DFT-PBE gives a free-standing 2D crystal of Bi3ScSe3Te3 (remark: doubtful) an electron affinity of 5.02 eV.